DFT results

[ωB97M-V/SMD//B3LYP-D4] the aqueous cleavage of the Si-O bond of SiF3-OSi(NH2)3 (a cluster model of silicon oxynitride) by HF2⁻, 3 further explicit waters, etchant at 1 mol/L, associative path (remark: this method missed its lab check): fourth transition-state free energy with respect to infinitely separated reactants (silicon–oxygen bond cleavage, 25 °C) = -21.8 kJ mol⁻¹, ΔG(INT4) vs. separated reactants (adduct, 25 °C) = -39.9 kJ mol⁻¹, Gibbs energy of the fifth transition state relative to the separated reactants (Si-F forms, 25 °C) = -26.4 kJ/mol, ΔG(INT5, adduct) at 25 °C relative to separated reactants = -74.5 kJ mol⁻¹, Gibbs energy of the sixth transition state relative to the separated reactants (4 H transfers, 25 °C) = -21.7 kJ/mol, Gibbs free energy of intermediate 6 (adduct) relative to the separated reactants at 25 °C = -43.7 kJ mol⁻¹
[CCSD(T)//ωB97X-D3(BJ)] gas-phase EI fragmentation pathway CoH(CO) + e⁻ → Co(CO) + H⁺ + 2e⁻ (remark: not checked against measurements): 0 K thermochemical threshold energy = 16.56 eV
[PBEsol ΔSCF on HSE06 geometries] a-SiO₂ on a-InGaZnO₄, O atom (bonded to 2 Ga at 1.82 to 1.92 Å and 1 In at 2.18 Å; 5.1 Å into the amorphous InGaZnO4 from the interface) in a stack (remark: atoms' shifts narrowly missed their lab check; one small model of the interface): O 1s binding energy shift relative to the average inside the amorphous InGaZnO₄ = -0.16 eV, O 1s XPS shift (initial-state part, referenced to the average peak position inside the amorphous InGaZnO₄ film) = -0.42 eV, final-state term of ΔEB(O 1s) relative to the mean line inside the a-InGaZnO₄ = 0.26 eV
[harmonic transition-state theory on optB88-vdW//rev-vdW-DF2] the reaction cyclo[CCHCHCHCHCH]* + O* → cyclo[CCCHCHCHCH]* + OH* on Ru(10-15) (remark: the same calculation in rev-vdW-DF2 missed its lab check on barriers): log₁₀(k1/s⁻¹), forward step, per site with θ = 1 for each adsorbed reactant, T = 200 °C = -3.4, log₁₀(k1/s⁻¹), forward step, per site with θ = 1 for each adsorbed reactant, T = 300 °C = -0.5, log₁₀(k1/s⁻¹), forward step, per site with θ = 1 for each adsorbed reactant, T = 400 °C = 1.5, log10 of the backward rate constant in site⁻¹ s⁻¹ at 300 °C and unit coverages = 3.2
[DFT (r2SCAN)] amorphous indium gallium zinc oxide with an atomic ratio of In:Ga:Zn = 4:2:3, In atom (bonded to 5 O; 2.85 Å from the defect) at interstitial H (charge +1; as a hydroxyl; nearest metals Zn at 2.5 Å, In at 2.6 Å, In at 2.9 Å, In at 3.1 Å and Ga at 3.2 Å) (remark: not checked against measurements; a learned potential made the glass; without the cell's charged background, about 0.2 eV higher per unit of positive charge; with the core hole its sign may differ): ΔEB(In 1s, initial state) with respect to the pristine-film In average = 0.35 eV, In 1s BE shift (initial state only, same atom, defective minus pristine) = 0.10 eV
[DFT (r2SCAN)] AlN (space group P63mc), interstitial Na at the prismatic stacking fault on (11-20), with a shift of 1/2[1-101], charge +1 (remark: not checked against measurements): ΔE_seg, most favourable site in the fault, negative values favouring segregation = -3.188 eV
[RPBE//rev-vdW-DF2] ring-opening step cyclo[CCCHCHCH]* → CCHCHCHC* on the Al-terminated Al₃Ti(110) surface (remark: not checked against measurements): ΔE_rxn (species adsorbed separately) = 0.61 eV
[rev-vdW-DF2//r2SCAN+rVV10] AlMe2Cl adsorbed on bare amorphous Al2O3, molecular adsorption, coverage 0.90 nm⁻² (remark: not checked against measurements; one small patch, and a learned potential made the glass; counts from the monomer, though the vapour can be largely dimers; at best metastable, as a reacted form is lower in r2SCAN+rVV10): Ead (negative values indicate attraction to the surface) = -2.57 eV